Computed values

HSE06 hybrid DFT run on monoclinic nickel silver selenide (NiAgSe3) (space group C2/m, no. 12), (010) slab, 5.8 Å thick film (remark: doubtful) finished: electron affinity (EA) = 5.3 eV
HISS run on Ta2WMoO11 (space group R3m), sheet, 2 layers (remark: doubtful) finished: electron affinity (EA) = 5.9 eV
HSE03+SOC run on CsAuTe (space group Pmma), (001) surface, 21.8 Å film finished: electron affinity (EA) = 2.1 eV
HSE06 hybrid DFT run on tetragonal Ag2CdSiS4 (100) surface (space group I-42m, no. 121), 11.0 Å thick film finished: electron affinity (EA) = 4.7 eV